First-principles data

RPBE on rescaled r2SCAN geometries predicts that the F interstitial (F_i) in titanium monosilicide (space group Pnma) (in equilibrium with F2 at 1 bar, compound phases excluded) (remark: not checked against measurements) has a log10 of the equilibrium concentration of dissolved F in atoms per host atom at 100 °C of -4.2, a log10 of the equilibrium concentration of dissolved F in atoms per host atom at 400 °C of -4.5 and a log10 of the equilibrium concentration of dissolved F in atoms per host atom at 800 °C of -4.5.
PBEsol on rescaled r2SCAN geometries predicts that the bound vacancy–fluorine pair in elemental rhodium (space group Fm-3m) (vacancies in thermal equilibrium, HF and H2 partial pressures of 1 bar each, neglecting compound formation) (remark: not checked against measurements) has a log10 of the equilibrium concentration of dissolved F in atoms per host atom at 100 °C of -60.6, a log10 of the equilibrium concentration of dissolved F in atoms per host atom at 400 °C of -34.7 and a log10 of the equilibrium concentration of dissolved F in atoms per host atom at 800 °C of -22.6.